Computed values

PBEsol on r2SCAN geometries predicts that chromium on the silicon site in titanium monosilicide (space group #62) (chemical potentials bounded by the elemental phases or spontaneous vacancy formation, competing compounds not considered) (remark: not checked against measurements) has a solution energy (Ti-rich, Cr from bulk Cr) of 0.89 eV and a solution energy (Si-rich, Cr from bulk Cr) of 2.60 eV.

r2SCAN gives osmium on the titanium site in TiRu (space group #221) (chemical potentials bounded by the elemental phases or spontaneous vacancy formation, competing compounds not considered) (remark: not checked against measurements; may not be converged with the cell's size) a solution energy (Ru-rich, Os from bulk Os) of 1.40 eV and a solution energy (Ti-rich, Os from bulk Os) of 3.10 eV.

PBEsol on r2SCAN geometries gives magnesium on the molybdenum site in AlMo3 (space group #223) (chemical potentials bounded by the elemental phases or spontaneous vacancy formation, competing compounds not considered) (remark: not checked against measurements) a solution energy (Mo-rich, Mg from bulk Mg) of 1.90 eV and a solution energy (Al-rich, Mg from bulk Mg) of 1.58 eV.

RPBE on r2SCAN geometries gives lanthanum on the silicon site in molybdenum disilicide (space group #139) (chemical potentials bounded by the elemental phases or spontaneous vacancy formation, competing compounds not considered) (remark: not checked against measurements; may not be converged with the cell's size) a solution energy (Mo-rich, La from bulk La) of 3.93 eV and a solution energy (Si-rich, La from bulk La) of 4.62 eV.

RPBE on r2SCAN geometries gives rhodium on the silicon site in nickel monosilicide (space group #62) (remark: not checked against measurements; may not be converged with the cell's size) a solution energy (against bulk Rh and bulk Si) of 1.46 eV.

RPBE on r2SCAN geometries gives an excess Pt atom in non-crystalline Ni55W45 (geometry-optimized from the largest cavities, site average) (remark: not checked against measurements; a learned potential made the glass) a solution energy (against bulk Pt) of -0.57 eV.

PBEsol on r2SCAN geometries gives an excess Ga atom in non-crystalline W2C (geometry-optimized from the largest cavities, site average) (remark: not checked against measurements; a learned potential made the glass; an estimate, as the glass settled further at some sites) a solution energy (against bulk Ga) of 0.82 eV.

PBEsol on rescaled r2SCAN geometries predicts that Cl trapped at a vacancy of B in ZrB2 (space group P6/mmm) (Cl next to 3 B and 6 Zr, including the vacancy's formation, Cl taken from HCl with release of H2, removed B referred to the pure element) (remark: not checked against measurements) has a solution energy (without zero-point energy) of 8.27 eV and a solution energy (with zero-point energy from r2SCAN) of 8.26 eV.

optB86b-vdW on r2SCAN geometries predicts that the beryllium interstitial in TaTiN2 (space group #141) (atomically ordered alloy) (remark: not checked against measurements) has a solution energy (against bulk Be) of 3.78 eV.

PBE0-D3(BJ) on r2SCAN+rVV10 geometries gives one triplet O2 molecule in amorphous Y2Si2O7 (at one cell's lowest site, centred 2.4 Å from the nearest atom of the undisturbed glass, closest contact O to Y 2.65 Å) (remark: not checked against measurements; a learned potential made the glass; the search can miss sites where the gas takes an electron or reacts) a solution energy (from the free gas, negative if bound) of 0.23 eV.

optB86b-vdW on r2SCAN geometries predicts that vanadium on the niobium site in niobium trialuminide (space group #139) (chemical potentials bounded by the elemental phases or spontaneous vacancy formation, competing compounds not considered) (remark: not checked against measurements) has a solution energy (Nb-rich, V from bulk V) of 0.67 eV and a solution energy (Al-rich, V from bulk V) of -1.01 eV.

PBEsol on r2SCAN geometries predicts that the aluminum interstitial in trimolybdenum silicide (space group #223) (remark: not checked against measurements; it pushes an atom of Si off its site) has a solution energy (against bulk Al) of 6.04 eV.